Computed values

[r2SCAN+rVV10] a shorted capacitor of polar (Pca21) Hf0.5Zr0.5O2 (001) between Ta-ended TaN(111) electrodes, 8 cation planes thick, ordered alloy, rock-salt TaN strained to fit the film, abrupt single-domain model, polarization counted from cubic fluorite, polarized from bottom to top, with one O moved from the film's outermost layer into the electrode at the top interface, one per 79 Å², neutral cell (remark: not checked against measurements; an electrode reconstructed; the vacancy moved or changed its form; the defect is spread over several sites): distance from the moved O to the nearest N (after relaxation) = 2.76 Å